DFT results

According to r²SCAN+rVV10, the etch step *TaF2 + *F → TaF3(g) (the Ta is an adatom, and takes F from the terrace) on Ta(110) + 3.3 F nm⁻² (terrace) (1.23 nm² supercell) (remark: a structure isn't fully relaxed) has a ΔZPE for the step to the separated products of -0.03 eV.
At the r²SCAN+rVV10 level, the reaction SiH3* → SiH2* + H* (further dissociation; following SiH4 → SiH3* + H*; the grafted Si is bonded to one Pt of the surface) on bare Pt(111) surface (1.07 nm² supercell) (remark: its electronic state is in doubt) shows a zero-point vibrational energy (ZPVE) correction to the reaction energy of -0.05 eV.
At the r²SCAN+rVV10 level, the reaction Ga-O + HCl → Ga-Cl + H-O of one molecule with one Ga-O bond in InGaZnO4 in the amorphous state (at one 1.87 Å bond of the attacked GaO5 unit, selected for low transition-state energy, the leaving O bound to 2 Ga and 1 Zn at 115° and 123° from the bond) (remark: a learned potential made the glass; other bonds change too; the molecule falls apart with no barrier; the attacked bond doesn't fully break; includes a lasting rearrangement of the glass) shows a zero-point contribution to the energy of reaction (referenced to the isolated molecule and pristine glass) of 0.12 eV.